## orthorhombic Sr3LaIn2 (Pmc2_1)
r2SCAN meta-GGA results
Sr-4d N(EF) per eV per Sr atom: 0.71
La-5d N(EF) per eV per La atom: 1.12
La-4f N(EF) per eV per La atom: 0.12
In-5s N(EF) per eV per In atom: 0.025
In-5p N(EF) per eV per In atom: 1.41

## tetragonal IrCuAu (P4/nmm)
r2SCAN meta-GGA results
Ir-5d N(EF) per eV per Ir atom: 0.61
Cu-3d N(EF) per eV per Cu atom: 0.15
Au-5d N(EF) per eV per Au atom: 0.071

## orthorhombic Sr2PtAs3 (Fmmm)
r2SCAN+rVV10 results
Sr-4d N(EF) per eV per Sr atom: 0.20
Pt-5d N(EF) per eV per Pt atom: 0.27
As-4s N(EF) per eV per As atom: 0.023
As-4p N(EF) per eV per As atom: 0.37

## Ti2Co4Al3 (P-3m1)
r2SCAN meta-GGA results
Ti-3d N(EF) per eV per Ti atom: 0.68
Co-3d N(EF) per eV per Co atom: 0.47
Al-3p N(EF) per eV per Al atom: 0.19

## SrSn2Sb (P4/mmm)
r2SCAN+rVV10 results
Sr-4d N(EF) per eV per Sr atom: 0.33
Sn-5s N(EF) per eV per Sn atom: 0.063
Sn-5p N(EF) per eV per Sn atom: 0.59
Sb-5s N(EF) per eV per Sb atom: 0.061
Sb-5p N(EF) per eV per Sb atom: 0.38

## CsCl-type CoBe
r2SCAN meta-GGA results
Co-3d N(EF) per eV per Co atom: 1.53

## Sr2MgAg2 (P4/mbm)
r2SCAN meta-GGA results
Sr-4d N(EF) per eV per Sr atom: 0.80
Ag-4d N(EF) per eV per Ag atom: 0.029

## monoclinic Ba2MgAg6Zn (C2/m)
r2SCAN meta-GGA results
Ba-5d N(EF) per eV per Ba atom: 1.00
Ag-4d N(EF) per eV per Ag atom: 0.048
Zn-3d N(EF) per eV per Zn atom: 0.010

## hexagonal Hf4AuGaC2 (P-6m2)
r2SCAN meta-GGA results
Hf-5d N(EF) per eV per Hf atom: 0.78
Au-5d N(EF) per eV per Au atom: 0.13
Ga-4s N(EF) per eV per Ga atom: 0.023
Ga-4p N(EF) per eV per Ga atom: 0.26
C-2p N(EF) per eV per C atom: 0.13

## tetragonal La2ScPt3Al4 (P-4m2)
r2SCAN meta-GGA results
La-5d N(EF) per eV per La atom: 0.79
La-4f N(EF) per eV per La atom: 0.11
Sc-3d N(EF) per eV per Sc atom: 1.07
Pt-5d N(EF) per eV per Pt atom: 0.26
Al-3p N(EF) per eV per Al atom: 0.57

## InTe (P4/m)
r2SCAN+rVV10 results
In-5s N(EF) per eV per In atom: 0.17
In-5p N(EF) per eV per In atom: 0.092
Te-5s N(EF) per eV per Te atom: 0.029
Te-5p N(EF) per eV per Te atom: 0.22

## Sc2Fe9Al8 (R-3m)
r2SCAN meta-GGA results
Sc-3d N(EF) per eV per Sc atom: 0.31
Fe-3d N(EF) per eV per Fe atom: 0.64
Al-3p N(EF) per eV per Al atom: 0.19

## trigonal Hf4In2CP (P-3m1)
r2SCAN meta-GGA results
Hf-5d N(EF) per eV per Hf atom: 0.59
In-5s N(EF) per eV per In atom: 0.023
In-5p N(EF) per eV per In atom: 0.17
C-2p N(EF) per eV per C atom: 0.042
P-3p N(EF) per eV per P atom: 0.037

## tetragonal SrNiZnGe2 (I-4m2)
r2SCAN meta-GGA results
Sr-4d N(EF) per eV per Sr atom: 0.30
Ni-3d N(EF) per eV per Ni atom: 0.70
Zn-3d N(EF) per eV per Zn atom: 0.017
Ge-4s N(EF) per eV per Ge atom: 0.037
Ge-4p N(EF) per eV per Ge atom: 0.36

## tetragonal Mg5AgGa4 (P4/mmm)
r2SCAN meta-GGA results
Ag-4d N(EF) per eV per Ag atom: 0.030
Ga-4s N(EF) per eV per Ga atom: 0.11
Ga-4p N(EF) per eV per Ga atom: 0.44

## tetragonal PbSnSe2 (P4/mmm)
r2SCAN+rVV10 results
Pb-6s N(EF) per eV per Pb atom: 0.00
Pb-6p N(EF) per eV per Pb atom: 0.007
Sn-5s N(EF) per eV per Sn atom: 0.003
Sn-5p N(EF) per eV per Sn atom: 0.017
Se-4p N(EF) per eV per Se atom: 0.003